Calculated properties

| Crystal | Symmetry | Case | Theory | Remark | Result |
|---|---|---|---|---|---|
| Ti6Ga2P | P-62m | Zr substituting for Ti (12-fold site), 1 in 18 | r2SCAN | - | substitution energy 0.54 eV |
| monoclinic Ge3Te4 | C2/m, #12 | (110) surface plane, 11.4 Å slab | GAM | - | density of states within about 0.2 eV of the Fermi level 0.374 states/eV per atom |
| tetragonal CoPt3 | I4/mmm, #139 | - | PBEsol | - | bulk modulus 266 GPa |
| FeGa | R-3m | Cu substituting for Fe (site 1 of 3), 1 in 13 | PBEsol | - | substitution energy 0.69 eV |
| triclinic ordered Ga0.75Al0.25P | P-1, #2 | neutral P vacancy (V_{P}) (site 1 of 4), supercell of 32 atoms | r2SCAN | - | mean outward shift of the defect site's first shell of neighbours -0.126 Å; largest shift of a host atom 0.500 Å |
| monoclinic NbW3S7Se | Cm, #8 | - | rev-vdW-DF2 | - | density of states within about 0.4 eV of the Fermi level 0.303 states/eV per atom |
| CdMn2Br6 | - | neutral Cd vacancy (V_{Cd}) in a sheet, supercell of 36 atoms | HSE06 | - | ionization energy 7.02 eV |
| monoclinic Al6NP4As | Pm, #6 | neutral P antisite on the As site (P_{As}), 48-atom cell, chemical potentials of the pure elements | PBEsol+D3(BJ) | doubtful: it includes the strain energy of another functional's geometry | formation energy -0.41 eV |
| hexagonal TiPdGe | P-62m, #189 | Pb on the Ge site (Pb_{Ge}) (next to 6 Pd and 3 Ti), Pb doping level: 16.7% | r²SCAN+SOC | doubtful: the average over energy may be far from the value at the Fermi level itself, and can even change the other way | density of states within about 0.4 eV of the Fermi level 0.593 states/eV per atom |
| HfNb7Al2C6 | P3m1 | - | LDA | - | density of states within about 0.4 eV of the Fermi level 0.253 states/eV per atom |
| orthorhombic Pb2CdS3 | Imm2, #44 | (100) surface plane, 10.6 Å slab | PBEsol | - | surface energy 0.47 J/m² |
| monoclinic ordered Ga0.5Al0.5As0.25Sb0.75 | Pm, #6 | neutral Sb vacancy (V_{Sb}) (site 6 of 6), 32-atom cell, chemical potentials of the pure elements | LDA | doubtful: it includes the strain energy of another functional's geometry | formation energy 3.00 eV |